[HSE06] Zr-Co-Ga compound Zr3Co2Ga4 (P-6), Ir_Co (next to 3 Ga and 6 Zr), 1/6 substitution: substitutional energy = -1.76 eV